Q: What does MS2 give for Pd4Se3S5 (space group R3) (-1.6% biaxial strain in the (0001) plane)?
A: The electronic DOS in a window of about ±0.4 eV centered on the Fermi energy is 0.582 states/eV per atom.